First-principles data

crystal & case & theory & remark & result \\
\hline
non-crystalline TiSi₂O₆ & one Ne atom, at one cell's bottleneck, in a ring of 3 Ti, 4 Si and 7 O atoms, centred 2.22 Å from the nearest atom of the undisturbed glass, closest contact Ne to O 2.40 Å & r2SCAN+rVV10 & not checked against measurements; a learned potential made the glass & barrier to permeation (highest point of the easiest path through the glass, relative to the free gas) 0.39 eV; zero-point correction to the barrier to permeation 0.03 eV \\
non-crystalline Y₂Si₂O₇ & one Ne atom, at one cell's bottleneck, in a ring of 3 Y, 1 Si and 4 O atoms, centred 1.74 Å from the nearest atom of the undisturbed glass, closest contact Ne to O 2.27 Å & rev-vdW-DF2 on r2SCAN+rVV10 geometries & not checked against measurements; a learned potential made the glass; bonds of the glass change & barrier to permeation (highest point of the easiest path through the glass, relative to the free gas) 1.76 eV; barrier to diffusion (highest point of the easiest path through the glass, relative to the lowest site) 1.60 eV \\
amorphous As2Se3 & one H2 molecule, at one cell's bottleneck, centred 2.31 Å from the nearest atom of the undisturbed glass, closest contact H to Se 2.45 Å & r2SCAN on r2SCAN+rVV10 geometries & not checked against measurements; a learned potential made the glass; a lower path may be missing & barrier to permeation (highest point of the easiest path through the glass, relative to the free gas) 0.61 eV; barrier to diffusion (highest point of the easiest path through the glass, relative to the lowest site) 0.58 eV \\